CeAuSb2 (P4/nmm) | r²SCAN+rVV10 | density 9.67 g/cm³ | energy relative to competing phases 25 meV per atom | cohesive energy E_c 4.23 eV per atom | total DOS at the Fermi energy 0.77 per eV per atom
CuRh₃₁ (Pm3̄m), no spin | DFT (r2SCAN) | density 12.35 g/cm³ | cohesive energy E_c 5.36 eV per atom | total DOS at the Fermi energy 1.107 per eV per atom
Sc₂SrO₂ (I4/mmm) | r²SCAN+rVV10 | density 2.99 g/cm³ | energy relative to competing phases 160 meV per atom | cohesive energy E_c 5.67 eV per atom | total DOS at the Fermi energy 0.43 per eV per atom
W2N3 (P63/mmc) | r²SCAN+rVV10 | density 12.22 g/cm³ | energy relative to competing phases 380 meV per atom | cohesive energy E_c 6.48 eV per atom | total DOS at the Fermi energy 0.37 per eV per atom